DFT results

We ran HSE06 on a complex of a substitutional zirconium impurity at the hafnium site and a substitutional carbon impurity at the oxygen site in HfO2 (Pca21, No. 29) (charge -1, spin 1/2, on the O site with 4 Hf at a mean 2.18 Å, about C1 symmetry, nucleus: Hf with 6 O at 2.08 to 2.31 Å and 1 C at 2.22 Å, 2.22 Å from the atom with the most spin) (remark: this charge is never the stable one; the electron may be partly the host's own; the isotropic part lacks core polarization) and found that its smallest-magnitude principal value of the ¹⁷⁷Hf hyperfine tensor is 69.4 MHz, its principal component of A(¹⁷⁷Hf) with the second-largest magnitude is 70.6 MHz and its largest-magnitude principal value of the ¹⁷⁷Hf hyperfine tensor is 105 MHz.